With optB88-vdW//r2SCAN+rVV10, we obtain for the reaction AcOH → OAc* + H* (by O-H scission, opening one of the surface's Si-N bonds; AcOH = acetic acid) on a-Si3N4 slab terminated by NH2 (4.3 nm⁻²) and NH (4.3 nm⁻²) (simulation cell cross-section 1.16 nm²) (remark: not checked against measurements; its edge-sharing tetrahedra may be unusually reactive; one patch of a glass that a learned potential made; the slab has a lower form) a ΔE, separated reactants → adsorbed products of -1.29 eV.

Calculations on the reaction Ru(chd)(CO)3 → Ru(chd)(CO)2* + CO* (Ru(chd)(CO)3 = tricarbonyl(1,3-cyclohexadiene)ruthenium) at a full inhibitor layer of pyridine (bound by pyridine → pyridine*; 2.5 per nm²) on clean Ru(0001) surface (simulation cell cross-section 1.57 nm²) with optB88-vdW//r2SCAN+rVV10 (remark: not checked against measurements; the inhibitors move aside, over an unknown barrier) yield a ΔE, separated reactants → adsorbed products of -1.92 eV.

Calculations on the conversion of Al(CH3CH(CH2)CH3)2* and RhF6* into Al(CH3CH(CH2)CH3)2F* and RhF5* on aluminum/rhodium-terminated RhAl(110) with r2SCAN+rVV10//rev-vdW-DF2 (remark: this method puts whole depositions too far uphill) yield a reaction energy with each species adsorbed separately of -4.13 eV.

With optB88-vdW//r2SCAN+rVV10, we obtain for the reaction HfCl4 → HfCl3* + Cl* at a full inhibitor layer of tris(dimethylamino)(methyl)silane (bound by SiMe(NMe2)3 → SiC5H15N2* + C2H6N*; 1.3 per nm²) on bare W(110) (1.48 nm² cell) (remark: not checked against measurements; a product has no bond to the surface, and might desorb; other bonds change too; the inhibitors move aside, over an unknown barrier) a ΔE, separated reactants → adsorbed products of -1.48 eV.